First-principles data

## cubic AlZnRh2 (space group Fm-3m, cubic), -1% uniaxial strain along [001]
r2SCAN results
D(E) averaged from about 0.2 eV below to about 0.2 eV above EF: 0.264 states/eV per atom
average band velocity magnitude at EF: 8.199 10⁵ m/s
elastic strain energy: 0.979 meV atom⁻¹
σ (uniaxial, tension positive): -2.421 GPa

## orthorhombic AlWNb (space group Imma, orthorhombic)
r2SCAN results
D(E) averaged from about 0.2 eV below to about 0.2 eV above EF: 0.614 states/eV per atom
directionally averaged bare plasma frequency: 3.612 eV
orientationally averaged ρλ figure of merit: 15.18 10⁻¹⁶ Ω m²

## WC-type RuB, +3.6% biaxial strain in the (11-20) plane, other dimensions held
LAK results
D(E) averaged from about 0.2 eV below to about 0.2 eV above EF: 0.302 states/eV per atom
average band velocity magnitude at EF: 6.229 10⁵ m/s
elastic strain energy: 58.25 meV atom⁻¹
average in-plane normal stress (+ tensile, − compressive): 23.14 GPa

## LuCoIrGe2 (space group I-4m2)
WC results
D(E) averaged from about 0.2 eV below to about 0.2 eV above EF: 0.431 states/eV per atom

## cubic Co4NiCu (space group F-43m, cubic)
PBEsol results
D(E) averaged from about 0.2 eV below to about 0.2 eV above EF: 1.454 states/eV per atom
electron spin polarization in an energy window around EF: -75.21 %
GH: 75.32 GPa
VRH Young's modulus: 200.6 GPa
elastic tensor component C11: 274.6 GPa
elastic tensor component C12: 161.1 GPa

## trigonal VTe2 (space group P-3m1, trigonal), +1.2% shear strain between [1-100] and [0001]
rVV10 results
D(E) averaged from about 0.2 eV below to about 0.2 eV above EF: 0.879 states/eV per atom
average band velocity magnitude at EF: 1.858 10⁵ m/s
electron spin polarization in an energy window around EF: 74.44 %
highest spin moment of any atom: 1.358 μ_B
elastic strain energy: 0.197 meV atom⁻¹
τ: 0.191 GPa

## tetragonal Fe2Ca2OS2F2 (space group I4/mmm, tetragonal)
LDA results
D(E) averaged from about 0.2 eV below to about 0.2 eV above EF: 0.581 states/eV per atom
electron spin polarization in an energy window around EF: -44.71 %
highest spin moment of any atom: 2.829 μ_B

## tetragonal CuAg4Si (space group P4/mmm, tetragonal)
PBEsol results
D(E) averaged from about 0.2 eV below to about 0.2 eV above EF: 0.373 states/eV per atom
GH: 13.30 GPa
VRH Young's modulus: 38.20 GPa
elastic tensor component C11: 132.5 GPa
elastic tensor component C12: 79.59 GPa
elastic tensor component C13: 86.04 GPa